crystal; space group; system; method; volume [A^3/atom]
LaYAl₂O₆; R32; under biaxial strain of -1% in the (101̄0) plane; PBEsol; 10.3
ordered Hg₀.₅Cd₀.₅S₀.₅Te₀.₅; R3m; -; MACE-MPA-0 (machine-learned potential); 31.6